same-plane pair of adjacent tellurium vacancies in an isolated GaTe monolayer | rev-vdW-DF2 (remark: the same atoms are lower as another defect; such values missed their lab check) | (2+/+) level relative to the valence band maximum -0.30 eV | (2+/+) level's depth below the conduction band minimum 1.76 eV | vacuum-aligned ε(+2/+1) -5.80 eV
MgO (Fm-3m), interstitial Pd | DD-RSH-CAM (remark: a lower state may be missing; less sure for a partly filled d or f shell; the host's gap may be too wide; this method missed its lab check) | (3+/2+) level relative to the valence band maximum 1.44 eV | (3+/2+) level's depth below the conduction band minimum 7.09 eV | (2+/+) level relative to the valence band maximum 3.31 eV | (2+/+) level's depth below the conduction band minimum 5.22 eV | (+/0) level relative to the valence band maximum 4.55 eV | (+/0) level's depth below the conduction band minimum 3.98 eV
bixbyite In2O3 (Ia-3), N interstitial defect (N_i), lowest-energy structure taken separately for each charge | r2SCAN meta-GGA (remark: not checked against measurements) | (3+/2+) level relative to the valence band maximum 0.27 eV | rate of change with pressure of E_T − E_V for the (+3/+2) level -31 meV/GPa | pressure coefficient of E_C − ε(+3/+2) 64 meV/GPa
monoclinic HfO2 (P2_1/c), As at the O position (As_O), O site with Hf coordination number 3 and average bond distance 2.08 Å, supercell moment 1 μB for charge +2, 0 μB for charge +1, metastable atomic arrangement for charge +1 | HSE06 hybrid DFT (remark: it has rearranged away from the named sites; one charge is never the lowest (negative U)) | (2+/+) level relative to the valence band maximum 2.74 eV | (2+/+) level's depth below the conduction band minimum 2.98 eV
cuprite (Cu2O), Cl interstitial defect (Cl_i) | G0W0 from r2SCAN + r2SCAN relaxation energies (remark: a lower state may be missing; spin-orbit coupling matters here, and is left out; the carriers probably lie mostly on the host's atoms; not converged with the cell's size; not checked against measurements) | (0/−) level relative to the valence band maximum 0.79 eV
alpha-quartz SiO2, O-site vacancy (V_O), lowest-energy structure taken separately for each charge | DD-r2SCAN (remark: not checked against measurements) | (2+/0) level relative to the valence band maximum 4.20 eV | rate of change with pressure of E_T − E_V for the (+2/0) level -19 meV/GPa | pressure coefficient of E_C − ε(+2/0) 148 meV/GPa
zinc-blende SiGe (F-43m), B-vacancy pair (B_Ge–V_Si), atomically ordered alloy, net magnetization 1 μB/cell (q = 0), 2 μB/cell (q = -1) | r2SCAN meta-GGA (remark: the spin is unsure; this method missed its lab check) | (0/−) level relative to the valence band maximum 0.25 eV | (0/−) level's depth below the conduction band minimum 0.52 eV
Si, C-H pair (C_i–H_i), lowest-energy structure taken separately for each charge | DD-r2SCAN | (0/−) level relative to the valence band maximum 1.05 eV | rate of change with pressure of E_T − E_V for the (0/-1) level -20 meV/GPa | pressure coefficient of E_C − ε(0/-1) 3 meV/GPa
hexagonal La2O3 (P-3m1), N on O's site next to a vacancy of O, in its lowest form at each charge | HSE06 hybrid DFT (remark: not checked against measurements) | (0/−) level relative to the valence band maximum 4.32 eV | rate of change with pressure of E_T − E_V for the (0/-1) level 25 meV/GPa | pressure coefficient of E_C − ε(0/-1) -20 meV/GPa
Si substituting for W in free-standing monolayer 2H-WSe2 | HSE06 hybrid DFT (remark: a charge is only barely stable; such values missed their lab check) | (+/0) level relative to the valence band maximum 0.05 eV | (+/0) level's depth below the conduction band minimum 2.02 eV | vacuum-aligned ε(+1/0) -5.42 eV
ZnO, As at the Zn position (As_Zn), lowest-energy structure taken separately for each charge | r2SCAN meta-GGA (remark: not checked against measurements) | (3+/+) level relative to the valence band maximum 0.67 eV | rate of change with pressure of E_T − E_V for the (+3/+1) level -26 meV/GPa | pressure coefficient of E_C − ε(+3/+1) 36 meV/GPa
2H-WS2 (P6_3/mmc), Ru at the W position (Ru_W) | r2SCAN+rVV10 with HSE06 band edges (remark: less sure for a partly filled d or f shell) | (+/0) level relative to the valence band maximum 0.50 eV | (+/0) level's depth below the conduction band minimum 1.08 eV